Computed values

At the LDA level, CrBr2 [C2/m] (remark: not the ground state) shows a maximum site-projected spin moment of 3.904 Bohr magnetons.
At the LDA level, a neutral Cd vacancy (site 1 of 3) in CdZnSSe [P3m1] (36-atom cell) (remark: doubtful) shows a M_tot per cell of 0.276 Bohr magnetons and a maximum site-projected spin moment of 0.085 Bohr magnetons.
According to HSE06, a (100)-oriented In3PAsSb surface [No. 44] (6.5 Å thin film) has a calculated smallest direct gap of 1.298 eV.
At the r²SCAN+D3(BJ) level, an isolated sheet of Mo2WS3Se3 [No. 8] (2L) shows a direction-averaged hole mass mh (harmonic mean) of 1.180 m_0.
According to PBE+D3(BJ), an isolated sheet of Bi2S3 has an ionization potential of 5.87 eV.
At the PBEsol level, the Si_Ni^{0} defect in NiSi3P4 [No. 42] (+0.75% biaxial strain in the (110) plane, 32-atom supercell) shows an average nearest-neighbor outward relaxation at the defect site of 0.121 Å and a largest displacement of a host atom of 0.176 Å.
At the SCAN level, the Ge_B defect in AlBSb2 [No. 115] (1 in every 8 substituted) (remark: doubtful: it includes the strain energy of another functional's geometry) shows a substitution energy E_sub of -0.69 eV.
According to PBE, a (001)-oriented NaO3Br surface [No. 198] (6.7 Å thin film) has a calculated Eg of 4.45 eV. As measured, bulk NaO3Br (P213) has an optical gap of 4.85 eV (single crystal, fundamental absorption, indirect transitions, optical absorption).